compound; space group; theory; result
YbC2; I4/mmm; r²SCAN; "maximum ρλ over the transport axes 23.6 ×10⁻¹⁶ Ω m²; spin polarization of the current 63 %"
Ca₃Pd₃Pt; Cmcm; r²SCAN; maximum ρλ over the transport axes 33.6 ×10⁻¹⁶ Ω m²
Ta₄PtC₂; Cmcm; r²SCAN; maximum ρλ over the transport axes 31.0 ×10⁻¹⁶ Ω m²
Pd₂Cu; P6₃/mmc; r²SCAN; maximum ρλ over the transport axes 16.3 ×10⁻¹⁶ Ω m²
SrCu₆Ge₂; P4/mmm; r²SCAN; maximum ρλ over the transport axes 16.9 ×10⁻¹⁶ Ω m²
La₅Mg₄In; P4/mmm; r²SCAN; "maximum ρλ over the transport axes 55.2 ×10⁻¹⁶ Ω m²; spin polarization of the current 1 %"
Ti₃NiPt₂GaAl₂; Amm2; r²SCAN; "maximum ρλ over the transport axes 174 ×10⁻¹⁶ Ω m²; spin polarization of the current 5 %"
Ta₃Ge₂; P4/mbm; r²SCAN; maximum ρλ over the transport axes 20.8 ×10⁻¹⁶ Ω m²